Simulation summary

Sc3SeS (space group P2/m) / r2SCAN meta-GGA / mean Sc-site bond distance (CN = 6) 2.870 angstrom